Computed values

5-layer stack of MoS2 in AbA BcB CbC AcA CaC stacking, stacking sequence read from the bottom up, capital letters denote anions
functional: r2SCAN+rVV10
a (fixed at the monolayer value): 3.171 Å

5-layer stack of WS2 in AbA BaB AcA CaC AcA stacking, stacking sequence read from the bottom up, capital letters denote anions
functional: optB86b-vdW
remark: not checked against measurements
a (fixed at the monolayer value): 3.168 Å
E$_{b}$ per interface: 25.33 meV/Å^2
electrostatic potential offset between vacuum plateaus (top minus bottom): -57.5 mV
P_2D (out of plane, positive upward): -0.509 pC/m

a 5-layer stack of BN in Ab Bc Ca Ac Ca stacking, sites lettered from the bottom, anions in capitals
functional: rev-vdW-DF2
remark: not checked against measurements
a (fixed at the monolayer value): 2.509 Å
E$_{b}$ per interface: 21.23 meV/Å^2
electrostatic potential offset between vacuum plateaus (top minus bottom): 280.0 mV
P_2D (out of plane, positive upward): 2.479 pC/m

3-layer stack of α-In2Se3 (fourfold side down) in AbBcA CbBaC AbBcA stacking, stacking sequence read from the bottom up, capital letters denote anions
functional: r2SCAN+rVV10
a (fixed at the monolayer value): 4.028 Å

4-layer WSe$_{2}$ with AbA CaC AbA BcB stacking, stacking sequence read from the bottom up, capital letters denote anions
functional: rev-vdW-DF2
remark: not checked against measurements
a (fixed at the monolayer value): 3.299 Å
E$_{b}$ per interface: 22.44 meV/Å^2
electrostatic potential offset between vacuum plateaus (top minus bottom): -53.5 mV
P_2D (out of plane, positive upward): -0.474 pC/m

parallel bilayer InSe sliding from the AbbA BccB to the AbbA CaaC configuration, 4 GPa pressure applied perpendicular to the layers, first letter is the lowest site, anion sites in capitals
functional: rev-vdW-DF2
remark: not checked against measurements
a (fixed at the monolayer value): 4.035 Å
change in the electrostatic potential step (top vacuum minus bottom vacuum): 27.2 mV
switchable 2D polarization (half the absolute change in out-of-plane dipole moment per unit area): 0.120 pC/m
C$_{11}$ (2D, monolayer): 51.9 N/m
C$_{12}$ (2D, monolayer): 13.9 N/m